DFT results

formula  space group  system  functional  result
Cu  Fm-3m  ordered alloy with As on 1 of 16 Cu sites, neutral Cu15As cell of symmetry Im-3m, in tension along [110], other stresses relaxed  r²SCAN  distance between the Cu-Cu neighbours that the load stretches most (at 8.8% tensile strain) 2.814 Å; distance between the Cu-Cu neighbours that the load stretches most (at 10% tensile strain) 2.846 Å
orthorhombic Cu$_{3}$Sn  Pmmn  D0a, axes ordered b < c < a, [001] tension with all other stress components relaxed to zero  r²SCAN  distance between the Cu-Cu neighbours that the load stretches most (at 0% tensile strain) 2.954 Å; distance between the Cu-Cu neighbours that the load stretches most (at 1% tensile strain) 2.996 Å; distance between the Cu-Cu neighbours that the load stretches most (at 2.5% tensile strain) 3.055 Å; distance between the Cu-Cu neighbours that the load stretches most (at 5% tensile strain) 3.154 Å; distance between the Cu-Cu neighbours that the load stretches most (at 7.5% tensile strain) 3.251 Å; distance between the Cu-Cu neighbours that the load stretches most (at 10% tensile strain) 3.349 Å
cubic CuBe  Pm$\bar{3}$m  fully relaxed (110)[1$\bar{1}$1] shear deformation  r²SCAN  distance between the Cu-Cu neighbours that the load stretches most (at 0% shear strain) 2.672 Å; distance between the Cu-Cu neighbours that the load stretches most (at 1.4% shear strain) 2.693 Å; distance between the Cu-Cu neighbours that the load stretches most (at 3.5% shear strain) 2.728 Å; distance between the Cu-Cu neighbours that the load stretches most (at 7% shear strain) 2.790 Å; distance between the Cu-Cu neighbours that the load stretches most (at 10.5% shear strain) 2.861 Å; distance between the Cu-Cu neighbours that the load stretches most (at 12.2% shear strain) 2.902 Å